Calculated properties

Σ7 (321) twin boundary in B20 CoSi
functional: PBEsol + Landauer transport
remark: the same calculation in r2SCAN missed its lab check on pure metals' clean boundaries; sensitive to the cell, as the crystal has few channels; its magnetic state is unsure
AR_↑: 67.4 fΩ m²
spin-down specific resistance: 57.9 fΩ m²

bare Ge(100), with buckled dimers (p(2×2)), surface Ge atom (bonded to 3 Ge; 0.8 Å below the surface's top heavy atom; one of 4 alike)
functional: r2SCAN+rVV10
shortest Ge–Ge bond length: 2.44 Å
largest bond length d(Ge–Ge): 2.53 Å

low-density amorphous InGaZnO₄ (5.24 g/cm³), O atom (bonded to 2 Ga and 1 Zn; 2.52 Å from the defect) at an O vacancy holding one H (charge -1; as H on metal; the missing O was bonded to 2 In and 1 Zn; nearest metals In at 1.6 Å, In at 1.8 Å, Zn at 2.2 Å, Zn at 2.6 Å and In at 3.4 Å)
functional: DFT-r2SCAN
remark: such values missed their lab check; a learned potential made the glass; metals trap two of the electrons, and in HSE06 such forms are almost never as stable as charge +1
¹⁷O QCC (C_Q): 4.87 MHz
quadrupolar asymmetry: 0.63

atomic F adsorbed on bare NiSi(010), in the setting Pnma, whose b is the shortest axis, coverage 0.89 per nm²
functional: r2SCAN+rVV10
remark: not checked against measurements; the thin slab distorts; the surface is metastable, as it has a lower form
adsorption energy (negative if bound): -5.57 eV
adsorption energy per half F₂ molecule consumed, free F₂ as reference: -4.71 eV